Within HSE06, Ba2TaN3 (C2/c, monoclinic) is found to have an atomic volume of 20.2 A^3/atom.

Within r2SCAN, Ir2AlGaO8 (Imm2) is found to have an atomic volume of 10.0 A^3/atom.